Calculated properties

formula & space group & case & method & ΔE$_{sub}$ [eV] \\
\hline
Pd3Bi2S2 & I213 & W substituting for Bi, 1 in 8 & r2SCAN & 3.7 \\